{"compound": "Cr³⁺ in K₂NaScF₆", "method": "VASP and PySCF (embedded CASSCF)", "²E_g energy level [eV]": 2.444, "Stokes shift of the ⁴T_2 band [eV]": 0.322, "luminescence energy [eV]": 1.481}
{"compound": "Mo³⁺-doped Cs₂LiInCl₆ at 3 GPa", "method": "embedded-cluster CASCI(3,5) on r²SCAN orbitals", "²E_g energy level [eV]": 1.239, "Stokes shift of the ⁴T_2 band [eV]": 0.552, "luminescence energy [eV]": 1.239}
{"compound": "Cr³⁺-doped Cs₂NaInF₆ at 6 GPa", "method": "Our DFT code and PySCF (periodic CASCI)", "²E_g energy level [eV]": 1.937, "⁴A_2g → ⁴T_2g absorption peak [eV]": 1.880, "Stokes shift of the ⁴T_2 band [eV]": 0.462, "luminescence energy [eV]": 1.418}
{"compound": "Cr³⁺-doped Rb₂NaGaF₆ at 4.7 GPa", "method": "Our DFT code and PySCF (periodic CASCI)", "²E_g energy level [eV]": 1.948, "⁴A_2g → ⁴T_2g absorption peak [eV]": 1.921, "luminescence energy [eV]": 1.543}
{"compound": "Cs2LiInF6:Cr³⁺ at 3 GPa", "method": "VASP and PySCF (embedded CASSCF)", "²E_g energy level [eV]": 2.441, "⁴A_2g → ⁴T_2g absorption peak [eV]": 1.763, "luminescence energy [eV]": 1.402}
{"compound": "Cr³⁺-doped Cs₂KInF₆ at 6 GPa", "method": "VASP and PySCF (embedded CASSCF)", "²E_g energy level [eV]": 2.444, "Stokes shift of the ⁴T_2 band [eV]": 0.312, "luminescence energy [eV]": 1.502}
{"compound": "Cr³⁺ in Rb₂LiInF₆", "method": "Our DFT code and PySCF (periodic CASCI)", "²E_g energy level [eV]": 1.943, "Stokes shift of the ⁴T_2 band [eV]": 0.473, "luminescence energy [eV]": 1.340}
{"compound": "Cr³⁺-doped Cs₂NaInCl₆ at 1 GPa", "method": "embedded-cluster CASCI(3,5) on r²SCAN orbitals", "²E_g energy level [eV]": 1.723, "⁴A_2g → ⁴T_2g absorption peak [eV]": 1.384, "luminescence energy [eV]": 1.060}
{"compound": "Cr³⁺-doped Rb₂KAlF₆ at 7 GPa", "method": "embedded-cluster CASCI(3,5) on r²SCAN orbitals", "²E_g energy level [eV]": 1.983, "luminescence energy [eV]": 1.693}
{"compound": "Rb2KGaCl6:Cr³⁺", "method": "VASP and PySCF (embedded CASSCF)", "²E_g energy level [eV]": 2.373, "⁴A_2g → ⁴T_2g absorption peak [eV]": 1.549, "luminescence energy [eV]": 1.268}
{"compound": "Cs2KGaF6:Cr³⁺ at 1 GPa", "method": "Our DFT code and PySCF (periodic CASCI)", "²E_g energy level [eV]": 1.958, "Stokes shift of the ⁴T_2 band [eV]": 0.455, "luminescence energy [eV]": 1.403}
{"compound": "Rb2LiGaF6:Cr³⁺ at 5 GPa", "method": "embedded-cluster CASCI(3,5) on r²SCAN orbitals", "²E_g energy level [eV]": 1.954, "⁴A_2g → ⁴T_2g absorption peak [eV]": 1.794, "Stokes shift of the ⁴T_2 band [eV]": 0.348, "luminescence energy [eV]": 1.446}
{"compound": "Cr³⁺-doped Cs₂KScF₆ at 7 GPa", "method": "embedded-cluster CASCI(3,5) on r²SCAN orbitals", "²E_g energy level [eV]": 1.969, "⁴A_2g → ⁴T_2g absorption peak [eV]": 1.850, "Stokes shift of the ⁴T_2 band [eV]": 0.328, "luminescence energy [eV]": 1.522}
{"compound": "Cr³⁺-doped K₂LiAlF₆ at 8 GPa", "method": "Our DFT code and PySCF (cRPA)", "²E_g energy level [eV]": 1.535, "Stokes shift of the ⁴T_2 band [eV]": 0.292, "luminescence energy [eV]": 1.535}
{"compound": "Mn⁴⁺-doped Rb₂SiF₆ at 6 GPa", "method": "Our DFT code and PySCF (periodic CASCI)", "²E_g energy level [eV]": 1.797, "Stokes shift of the ⁴T_2 band [eV]": 0.405, "luminescence energy [eV]": 1.797}